DFT results

C3 Sn2 Ti5 [R3̄m, no. 166]
functional: r2SCAN
net magnetization: 0.00 Bohr magnetons per atom